Computed values

formula; space group; system; functional; remark; mean atomic volume [Å³ per atom]
monoclinic SnGe3Si2N8; Pm; uniaxially strained by +1.6% along [100]; MACE-MPA-0 (machine-learned potential); -; 13
tetragonal Pb2NiN2; I4/mmm; pressure: 4 GPa; vdW-DF2; -; 19
tetragonal Pb2HfSnO6; I4/m; -; DFT-PBE; -; 14
tetragonal Cr2HF; P-4m2; pressure: 6 GPa; PET-OMat-S (machine-learned potential); "not the ground state; doubtful: it relaxed to a cell whose proportions differ from the given one's by over 8%"; 13